First-principles data

## an isolated pair of neutral V and Se atoms, lowest electronic state found, positive if the Se end is positive
scalar-relativistic r²SCAN results
dipole moment (0.25 Å apart): 1.41 D
dipole moment (0.3 Å apart): 1.57 D
dipole moment (0.35 Å apart): 1.49 D
dipole moment (0.4 Å apart): -0.90 D
dipole moment (0.45 Å apart): -0.91 D
dipole moment (0.5 Å apart): -0.65 D

## gas-phase dissociation MnCp(OH) → Mn(OH) + Cp
r²SCAN-D4//ωB97X-D3(BJ) results
remark: not checked against measurements
bond dissociation energy at 0 K: 3.09 eV

## anatase TiO₂ with 3 Ti replaced by Ge in a supercell of 8 formula units, 1 SQS cell, stress = 0
PBEsol results
remark: the same calculation in r2SCAN+rVV10 missed its lab check; these methods wrongly put other TiO2 phases below rutile
energy relative to the rutile phase: 16.8 meV per formula unit

## O_i defect in amorphous In-Ga-Zn oxide, cation ratio In:Ga:Zn = 1:1:2, charge 0, as a peroxide ion, with O bonded to In at 2.17 Å, Zn at 2.25 Å, In at 2.31 Å, and O bonded to Zn at 1.95 Å, In at 2.12 Å
r2SCAN results
remark: a learned potential made the glass
O-O bond length: 1.487 Å
highest harmonic wavenumber of the defect's atoms, with the host held: 882 cm-1
mean Bader charge of that O: -0.71 e

## free-standing Hf₀.₅Zr₀.₅O₂ slab (parent phase: tetragonal P42/nmc, orientation: (001), cation layers: 6), Miller indices referred to a 3.6 × 3.6 × 5.2 Å cell, alternating Hf and Zr planes, 2 H₂O adsorbed per 26 Å² cell on each surface
one-shot HSE06 on r²SCAN+rVV10 orbitals and geometries results
remark: not checked against measurements; it may have no barrier to the lower form; sensitive to the arrangement of H; only metastable; the k-mesh can miss a band edge
ionisation energy (mean of both faces): 7.28 eV
electron affinity (mean of both faces): 1.30 eV
calculated band gap (counting any surface states): 5.98 eV

## H_i near the interface of Si₀.₇₅Ge₀.₂₅ pseudomorphically grown on Si(001), 4.1 Å into the Si from interface 1, bonded to 2 Si at charge +1, bonded to 1 Si at charge -1, Fermi level at the VBM of Si0.75Ge0.25, against H2 molecules
HSE06 results
remark: one site in one model; not checked against measurements
formation energy (charge 0): 1.78 eV
formation energy (charge -1): 2.17 eV

## BPSG (Si₂₈B₆P₄O₇₅ model, Si:B:P = 14:3:2), one Kr atom, most stable site in a single supercell, center 2.9 Å from the nearest unperturbed host atom, shortest guest–host distance d(Kr–O) = 3.12 Å, static
r²SCAN+rVV10 results
remark: the glass is a bond-switching model
Bader charge of Kr: 0.02 e
largest displacement of an atom of the glass: 1.08 Å
strain energy of the glass: 0.08 eV
strain energy that stays once the gas is removed: 0.04 eV

## reaction Pt(acac)* → Pt* + acac* on Si-terminated PtSi(011) (axes b < a < c), acac: acetylacetonate
RPBE//rev-vdW-DF2 results
activation barrier from the adsorbed reactant: 0.52 eV

## stack of HfO₂ (monoclinic, (010) orientation) between TiN(001) electrodes with its oxygen content raised by 7.5 atoms/nm², O atom (bonded to 1 Ti at 1.93 Å and 2 Hf at 2.04 to 2.08 Å; 2.1 Å into the monoclinic HfO2(010) from the electrode's outer plane) in a stack
r²SCAN ΔSCF results
remark: atoms' shifts narrowly missed their lab check; one small model of the interface; the oxide's binding energies are probably too high
core-level O 1s binding energy (from the Fermi level, calibrated to one measured line): 529.95 eV

## gas-phase DEA channel Cr(PF₃)₂ + e⁻ → Cr(PF₃)⁻ + PF₃
r²SCAN-D4//ωB97X-D3(BJ) results
remark: not checked against measurements
thermochemical threshold energy at 0 K: -0.17 eV

## amorphous indium gallium zinc oxide with an atomic ratio of In:Ga:Zn = 2:2:1, O atom (bonded to 2 Ga and 1 Zn; 2.23 Å from the defect) at interstitial H (charge -1; as H on metal; nearest metals Zn at 1.8 Å, In at 1.8 Å, Ga at 2.5 Å, Ga at 3.1 Å and In at 3.2 Å)
LAK on r²SCAN geometries results
remark: such values missed their lab check; a learned potential made the glass; usually not the lowest form at this charge
quadrupole coupling C_Q of ¹⁷O: 5.27 MHz

## gaseous Ni(OH)(Me-amd), name: (N,N'-dimethylacetamidinato)(hydroxo)nickel
B2GP-PLYP-D3(BJ)//ωB97X-D3(BJ) results
remark: the singlet is spin-contaminated, so the true gap may differ much
electronic energy of the singlet relative to the triplet: 0.53 eV

## amorphous indium gallium zinc oxide with an atomic ratio of In:Ga:Zn = 3:2:1, In atom (bonded to 5 O at 2.09 to 2.26 Å), pristine, quenched model 2
r²SCAN with semicore states results
remark: such values missed their lab check, which had only other elements; a learned potential made the glass
quadrupole coupling C_Q of ¹¹⁵In: -205 MHz

## N on O's site in amorphous In-Ga-Zn oxide (In:Ga:Zn = 2:1:2), at an O site originally bonded to Ga at 1.82 Å, In at 2.17 Å, In at 2.27 Å, In at 2.31 Å
r2SCAN results
remark: a learned potential made the glass; not checked against measurements, and a related check on crystals missed; one site in one model
reaction energy of filling the O vacancy (negative if favourable) (from ½N2, charge 0 when empty and -1 when filled, Fermi level at the conduction band minimum): -0.28 eV
reaction energy of filling the O vacancy (negative if favourable) (from ½N2, charge +2 when empty and -1 when filled, Fermi level at the conduction band minimum): 0.05 eV

## wurtzite zinc oxide in No. 186, complex of Al replacing Zn and N replacing O (Al_Zn–N_O), charge 0, Cs symmetry, local vibrational mode: the highest of 9, shared by the defect's Al and N
r2SCAN results
share of the mode's kinetic energy (on the defect's N): 0.72
share of the mode's kinetic energy (on the defect's Al): 0.26
angle of the motion from the c axis (for the defect's N): 72 degrees

## bare β-Ga2O3(010), ligand transfer O* + COCl2 → O-COCl* + Cl*, which hands Cl to a top Ga atom (originally bonded to 3 O), 1.37 nm² cell
rev-vdW-DF2//r²SCAN+rVV10 results
remark: not checked against measurements; the surface is metastable, as it has a lower form
activation barrier (from the adsorbed state): 0.23 eV
transition-state energy (relative to the separated reactants): -0.52 eV
reverse barrier: 2.07 eV
overall barrier (largest rise from any state to a later one): 0.23 eV